Simulation summary

We ran r2SCAN on HSE06 geometries on Al<sub>Si</sub>–Al<sub>Si</sub> in hafnium silicate [I4<sub>1</sub>/amd, No. 141] (charge -1, spin 1/2, about Cs symmetry, nucleus: O with 1 Al at 1.81 Å and 2 Hf at 2.19 to 2.33 Å, with the most spin) (remark: this charge is never the stable one) and found that its nuclear quadrupole coupling constant of ¹⁷O is -10.2 MHz and its site spin magnetisation (Voronoi-cell integration) is 0.624 electrons. When diffusion of the Mo vacancy along the coincidence interface of tetragonal MoSi2(110) with Si-terminated 3C-SiC(111) (surface cell ratio 4:9, misorientation 0.1°, ε1 = -2% and ε2 = -2.3% in SiC) is calculated with DFT (PBEsol) (remark: the same calculation in r2SCAN missed its lab check; an idealized interface), the migration barrier along [-111] is 3.71 eV, the migration barrier in the plane, perpendicular to [-111] is 3.71 eV, the lowest activation energy for migration along the boundary minus that in the bulk is -1.92 eV and the migration barrier in the easiest direction minus the bulk's, plus the segregation energy is -3.26 eV. We ran HSE06-D3(BJ)//r2SCAN+rVV10 on the reaction NiCl2(PMe3)2* + 2 H* (on O) → Ni vacancy holding 2 H + NiCl2(PMe3)2(g) at a top Ni atom (originally bonded to 5 O) on clean NiO(100) (periodic surface cell, 1.38 nm² in area) (remark: not checked against measurements; another spin state is close in energy) and found that its ΔE<sub>des</sub> of the etch product is 2.54 eV. When Li<sub>In</sub> in indium gallium zinc oxide [R3m, No. 160] (ordered model, q = -2, n<sub>def</sub> = 1×10²⁰ cm⁻³, without phonon-carrier scattering) is calculated with r2SCAN + T-matrix and Boltzmann transport (remark: this method missed its lab check on dopants that give free carriers; the defect's scattering is probably a little low; the real, disordered material conducts heat much less well; rough, as an atom is too loosely held to be harmonic), the mode-averaged phonon-defect scattering rate at 0.5 THz with only the interatomic force constants (IFCs) perturbed is 0.068 ns⁻¹. When Pd on Al's site in wurtzite AlN [P63mc] (net spin 1 μB at charge -2 and 0 μB at charge -3) is calculated with DD-r2SCAN + one-dimensional multiphonon theory with HSE06 coupling (remark: the carrier changes its orbital on the way; such values missed their lab check badly, and real capture can be far faster), the electron capture cross-section σ<sub>n</sub> at room temperature via direct multiphonon emission, defect charge q = -2 before capture is 8.4e-22 cm². We ran LAK on r2SCAN geometries on an O atom (bonded to 2 In, 1 Ga and 1 Zn; 3.38 Å from the defect) at an O vacancy (charge +2; the missing O was bonded to 2 In and 2 Zn; nearest metals Zn at 1.8 Å, In at 2.3 Å, In at 2.3 Å, Zn at 2.8 Å and Ga at 3.3 Å) in amorphous In-Ga-Zn oxide (In:Ga:Zn = 1:1:2) (remark: such values missed their lab check; a learned potential made the glass) and found that its ¹⁷O QCC (C_Q) is -2.13 MHz. We ran r2SCAN meta-GGA on an O atom (bonded to 1 In, 1 Ga and 2 Zn; 3.04 Å from the defect) at an O vacancy with one H 3.6 Å away (charge -1; as H on metal; the missing O was bonded to 1 In, 2 Ga and 1 Zn; the metals nearest to the vacant site are Ga at 1.3 Å, In at 1.7 Å, Zn at 2.7 Å, Ga at 3.1 Å and Zn at 3.3 Å) in a-InGaZnO (In:Ga:Zn = 2:1:3) (remark: such values missed their lab check; a learned potential made the glass; metals trap two of the electrons, and in HSE06 such forms are almost never as stable as charge +1; the sign means little, as η is near 1) and found that its ¹⁷O QCC (C_Q) is -2.85 MHz and its η<sub>Q</sub> is 0.92. When Mg at the Σ5 (310)[001] symmetric tilt grain boundary of Al (fcc) (substituted for Al, areal solute concentration 3.96 atoms/nm²) is calculated with PBEsol + Landauer transport (remark: the same calculation in r2SCAN missed its lab check on pure metals' clean boundaries; may not be converged), the excess specific resistance relative to the clean boundary is 0.108 fΩ m², the Sharvin-corrected specific resistance is 0.425 fΩ m², the 1 − T̄ (T̄ = mean electron transmission probability) is 39.2 % and the area-normalized Landauer conductance is 0.9222 ×10¹⁵ S/m². When one N2 molecule in Ga<sub>2</sub>O<sub>3</sub> glass is calculated with r2SCAN+rVV10 (remark: not checked against measurements; a learned potential made the glass; for the intact gas, which may also react with the glass; in some cells one of the path's saddles is unconfirmed, so the barrier may be too low, or a lower path may be missing, or the barrier is only a lower bound for its path), the activation energy for permeation, from the gas phase to the top of the easiest path through the glass (median of 5 cells) is 4.03 eV, the activation energy for permeation with ZPE correction (peak of the most favourable route through the glass, measured from the free gas, median across 5 cells) is 4.09 eV, the overall diffusion barrier along the optimal minimum-energy path (MEP) through the glass, referenced to the lowest-energy site (5-cell median) is 3.54 eV and the diffusion barrier height ΔE‡ + ΔZPE (highest point of the easiest path through the glass minus the lowest site, median of 5 cells) is 3.55 eV. When the reactant complex (RC) of the protolysis Sn(CH<sub>3</sub>)F<sub>3</sub>(g) + HF(g) → SnF<sub>4</sub>(g) + CH<sub>4</sub>(g) (singlet spin state) is calculated with ωB97M-V//ωB97X-D3(BJ) (remark: not checked against measurements), the enthalpy at 298 K with respect to the infinitely separated reactants is -30.0 kJ mol⁻¹. We ran r2SCAN meta-GGA on Sr-doped InGaZnO<sub>4</sub> (R3m, 6.25% of Zn sites, 7.7×10²⁰ cm⁻³) (ordered uncharged dopants of point symmetry m, crystal with separate gallium and zinc layers, r2SCAN-optimized lattice of the undoped material, spin-orbit effects ignored) (remark: not checked against measurements) and found that its v<sub>doped</sub>/v<sub>undoped</sub> (conduction band velocity, supercell folding corrected, at the filling level for one electron per dopant) is 0.99, its unfolded conduction-band spectral weight at the Fermi level expected for one electron per dopant is 97 %, its Sr-derived fraction of the conduction band (CB) at the nominal Fermi level for one electron per impurity is 0.2 % and its host CB weight on the substitution site before doping (at E<sub>F</sub> for one electron per dopant) is 0.5 %. We ran PBEsol ΔSCF on r2SCAN+rVV10 geometries on an F atom (in F6W; bonded to W, and to 2 Zn of the surface) of reacted WF6 (split into F5W (on O and Zn) and F (on Zn)) on ZnO(10-10) (wurtzite), fluorinated, 11.9 F per square nanometre (surface coverage 0.75 nm⁻²) (remark: not checked against measurements; the surface is metastable, as it has a lower form; other products may be lower) and found that its chemical shift ΔE<sub>b</sub> of the fluorine 1s binding energy relative to fluorine bonded to tungsten in WF<sub>6</sub> vapour is -1.48 eV. When an O atom (bonded to 2 Ga and 1 Zn; 3.82 Å from the defect) at interstitial H (charge -1; as H on metal; nearest metals Zn at 1.7 Å, Zn at 1.8 Å, Ga at 3.1 Å, Zn at 3.1 Å and Ga at 3.2 Å) in a-InGaZnO (In:Ga:Zn = 3:2:1) is calculated with HSE06 on r2SCAN geometries (remark: such values missed their lab check; a learned potential made the glass; usually not the lowest form at this charge), the ¹⁷O QCC (C_Q) is 6.00 MHz. When In/W co-substituted anatase TiO<sub>2</sub> with 2 In and 1 W on the Ti sublattice per 16 f.u. (lowest-energy configuration found, zero stress, space group C2, axes of the ideal anatase cell with a ≤ b) is calculated with r2SCAN+rVV10 (remark: this method missed its lab check; the cell is polar, so this may be a frozen ferroelectric's response), the soft-mode wavenumber along a is 243 1/cm, the polar soft-mode frequency ω<sub>SM</sub> along b is 243 1/cm, the c-axis soft-mode frequency is 324 1/cm, the relative weight of the soft mode in the phonon part of the permittivity (E ∥ a) is 0.21, the soft-mode fraction of the ionic dielectric constant along b is 0.21 and the soft-mode fraction of the ionic dielectric constant along c is 0.30. We ran r2SCAN+rVV10 on t-HfO<sub>2</sub> (space group P42/nmc) with 3.12% Mg on cation sites, 1.56% compensating V_O and 1.56% uncompensated V_O, each per O site (fully relaxed Hf<sub>31</sub>MgO<sub>62</sub> supercell, one special quasi-random structure) (remark: the tetragonal cell is distorted, and is tetragonal only on average) and found that its Q<sub>Bader</sub>(Mg), mean is 1.77 e, its Q<sub>Bader</sub>(Hf), mean is 2.69 e and its Q<sub>Bader</sub>(O), mean is -1.38 e. When thermal ALD of CoSi<sub>2</sub> with an Co[iPrNC(CH3)NiPr]2 half-cycle followed by a SiH<sub>3</sub>CH<sub>3</sub> half-cycle on Co/Si-terminated CoSi<sub>2</sub>(110) (doses: 10 Pa for 2 s then 100 Pa for 10 s, with 5 s purges, iPr-amd: N,N'-diisopropylacetamidinate) is calculated with a mean-field microkinetic model on optB88-vdW//rev-vdW-DF2 (worse than guessing on published processes) (remark: this model missed its lab check; the precursor already loosens a ligand as it lands; the model has no sink for the precursor's carbon, so any that stays limits growth; no growth of CoSi2, with solid Si3N4 favoured; that may be false, as this functional puts deposition too far uphill), the net Co deposition per ALD cycle at 300 °C is 0.00 atoms/nm² and the net Si deposition per ALD cycle at 300 °C is 0.00 atoms/nm². When acidic In–P hydrolysis (cluster: In(OH)<sub>2</sub>(H<sub>2</sub>O)-PH<sub>2</sub>, model for: InP, etchant: aq. H<sub>3</sub>O⁺) (hydrolytic pathway, 1 M etchant, 4 added explicit waters) is calculated with ωB97M-V/SMD//B3LYP-D4 (remark: this method missed its lab check; the change with temperature is unreliable; the metal has fewer neighbors than in many solids, so may react far more easily than its film; the metal may hold too few waters; ωB97M-V's barriers on metals are below measured ones), the activation free energy at 80 °C (largest rise from the reactants or any earlier minimum) is 96.8 kJ mol⁻¹, the common logarithm of the transition-state theory (TST) rate per bond per second in 1 molar etchant at 80 °C is -1.4, the activation free energy at 160 °C (largest rise from the reactants or any earlier minimum) is 98.0 kJ mol⁻¹ and the common logarithm of the transition-state theory (TST) rate per bond per second in 1 molar etchant at 160 °C is 1.1. We ran r2SCAN+rVV10 on an N atom (bonded to H, and to Ti of the surface) of intact adsorbed NH on clean TiN(100) (surface coverage 0.86 nm⁻²) (remark: a bond of the surface opens) and found that its N-H bond distance is 1.01 Å, its N(adsorbate)-Ti(surface) bond distance is 1.71 Å and its vertical position with respect to the top non-H surface atom prior to adsorption is 2.2 Å. When the surface step Zr(CH<sub>3</sub>CH(CH<sub>2</sub>)CH<sub>3</sub>)I3* → ZrI<sub>3</sub>* + CH<sub>3</sub>CH(CH<sub>2</sub>)CH<sub>3</sub>* on ZrAl<sub>3</sub>(110) (D023 structure, Al-terminated) is calculated with rev-vdW-DF2 (remark: close to its periodic image, so may depend on the cell's size), the Zr-C separation at the saddle point for the dissociating bond is 4.00 Å, the magnitude of the TS imaginary frequency with the slab atoms held fixed is 18 1/cm and the ΔZPE‡ (forward) is -0.01 eV. We ran r2SCAN+rVV10 on the etch step (*O)2SiCl2 + HCl(g) + H2O(g) → (*O)SiCl3 + *OH + H2O(g) (HCl breaking the Si-O back bond, with H2O as the proton's relay; once the site has reacted with 1 HCl) on SiO<sub>2</sub>(101) (α-cristobalite, 4.9 Cl/nm²) (simulation box with 1.63 nm² in-plane area) (remark: not checked against measurements) and found that its energy change on co-adsorbing the two unreacted molecules (negative means bound) is -0.66 eV, its ΔE (separated reactants → separated products) is 0.81 eV, its overall reaction energy at the best site identified (reactants and products both separated) is -0.02 eV and its reaction energy from separated reactants to adsorbed products is 0.21 eV. When the first transition state in the aqueous cleavage of the Sn-O bond of SnF3-OSi(OH)3 (a cluster model of a silicate of Sn) by H2O2 (keeping its O-O bond) (3 further explicit waters, etchant at 1 mol/L, a path on which the metal first binds the new group; at this point: Sn-O forms) is calculated with B3LYP-D4/C-PCM, the Sn(central)–O(leaving) bond length is 1.983 Å, the imaginary-mode frequency ν<sub>i</sub> (magnitude) is 48 1/cm, the forming Sn–O bond distance is 2.652 Å and the angle between the incoming and leaving groups at the reaction center is 89 deg. We ran HSE06 ΔSCF on r2SCAN+rVV10 geometries on an O atom (bonded to C) of intact adsorbed CO2 on fluorine-terminated m-HfO<sub>2</sub>(001) with a bridging F density of 7.6 nm⁻² (surface coverage 0.95 nm⁻²) (remark: not checked against measurements; one of several forms of this termination; the surface is metastable, as it has a lower form; less sure, as electrons probably drifted into a level that the hole pulls down) and found that its chemical shift ΔE<sub>b</sub> of the oxygen 1s binding energy relative to oxygen bonded to carbon in CO<sub>2</sub> vapour is -0.32 eV. When GaAlAs2 (P-4m2) with Mg on 3.12% of the Al sites (3.4×10²⁰ cm⁻³) (ordered alloy, periodic array of neutral dopants, at the undoped r2SCAN lattice, no spin-orbit coupling) is calculated with r2SCAN meta-GGA (remark: the same calculation in HSE06 missed its lab check), the upward shift of the absorption onset energy is 0.130 eV, the optical m* for p-type carriers is 0.496 mₑ and the unscreened free-carrier plasma energy is 0.975 eV. When C on O's site near the interface of amorphous Al2O3 on bixbyite In2O3(001) (6.2 Å into the bixbyite In2O3 from interface 1) is calculated with r2SCAN meta-GGA (remark: one site in one model; a metastable level in HSE06; a nearby site is lower; a lower state of another sort isn't counted; includes a wider rearrangement of the stack; an unsure charge correction; the same calculation in HSE06 missed its lab check), the +4/+3 ionization level above the VBM of bixbyite In<sub>2</sub>O<sub>3</sub> is 1.67 eV. We ran DD-PBE0 on HSE06 geometries on Ti<sub>In</sub>–Zn<sub>In</sub> in bixbyite indium oxide [Ia-3, No. 206] (charge +1, spin 1/2, on the In site with 6 O at a mean 2.19 Å and the In site with 6 O at a mean 2.19 Å, about C1 symmetry, nucleus: Ti with 6 O at 1.88 to 2.16 Å, part of the defect, 5.7 Å from the atom with the most spin) (remark: not checked against measurements; a lower, rearranged state exists) and found that its nuclear quadrupole coupling constant C<sub>Q</sub> of ⁴⁷Ti is -23.5 MHz. When the reaction cyclo[CH(SiH)CHCHCHCH]* → cyclo[CH(Si)CHCHCHCH]* + H* on Mo/Si-terminated tetragonal MoSi<sub>2</sub>(110) is calculated with RPBE//rev-vdW-DF2 (remark: not checked against measurements), the ΔE<sub>r</sub> (each adsorbed species calculated separately) is 0.09 eV. When substitutional Mn in C (carbon) [Fd-3m] (charge 0, spin 1/2, about D2d symmetry, nucleus: Mn with 12 C at 1.76 to 2.57 Å, part of the defect and with the most spin) is calculated with HSE06 hybrid DFT, the site spin magnetisation (Voronoi-cell integration) is 1.081 electrons, the PAW-sphere s spin population of the atom is 0.010 electrons, the p-orbital spin population in the atom's PAW sphere is -0.016 electrons and the integrated d spin density inside the atomic PAW sphere is 1.085 electrons. We ran r2SCAN meta-GGA on AlP [F-43m] (in tension along [110], other stresses relaxed) and found that its volumetric strain at a tensile strain of 30% is 2.9 %. When C<sub>i</sub> in germanium (at the measured lattice, charge +1, spin 1/2, about C2v symmetry, nucleus: Ge with 4 Ge at 2.43 to 2.45 Å, 5.54 Å from the atom with the most spin, mean of 4 alike) is calculated with HSE06 hybrid DFT (remark: the isotropic part lacks core polarization), the germanium-73 hyperfine tensor eigenvalue closest to zero is -2.46 MHz, the principal HFCC A(⁷³Ge), intermediate in magnitude is -2.56 MHz and the largest-magnitude principal value of the ⁷³Ge hyperfine tensor is -4.34 MHz. We ran HSE06-D3(BJ)//r2SCAN+rVV10 on the reaction CH3(g) + H* → CH4(g) (abstraction by a radical) at a surface Si atom on Si(001)-(2×1):H (simulation box cross-sectional area: 2.36 nm2) (remark: its k-points omit Γ, so the gap may be too wide) and found that its vacuum-referenced LUMO level of the slab after the step and desorption of any gaseous product is -3.76 eV. When the etch step (*N)2SiF2 + H2O(g) → (*N)SiF2(OH) + *NH (H2O breaking the Si-N back bond; once the site has reacted with 1 HF) on β-Si<sub>3</sub>N<sub>4</sub>(10-10) with a mixed termination of 4.5 NH<sub>2</sub> nm⁻² and 4.5 NH nm⁻² (simulation box with 1.32 nm² in-plane area) is calculated with transition-state theory on rev-vdW-DF2//r2SCAN+rVV10 (remark: r2SCAN+rVV10 missed its lab check on barriers; a lower path may exist), the base-10 logarithm of the reaction rate in s⁻¹ per unoccupied site, starting from the gaseous reactant at 1 Torr and 250 °C is -9.3, the base-10 logarithm of the reaction rate in s⁻¹ per unoccupied site, starting from the gaseous reactant at 1 Torr and 600 °C is -4.8, the log₁₀ of the surface reaction rate constant k (s⁻¹) from the adsorbed state at 25 °C is -17.8, the log₁₀ of the surface reaction rate constant k (s⁻¹) from the adsorbed state at 250 °C is -5.2 and the log₁₀ of the surface reaction rate constant k (s⁻¹) from the adsorbed state at 600 °C is 1.5. We ran DFT-LDA on polar orthorhombic (Pca21) HfO2 with Ba on 6.25% of the cation sites and compensating vacancies on 3.12% of the O sites (clamped to the polar phase's (001) plane at 0% biaxial strain, in its own lowest orientation, one quasi-random Hf30Ba2O62 cell) (remark: not checked against measurements) and found that its calculated bandgap energy (counting any defect levels) is 3.8 eV.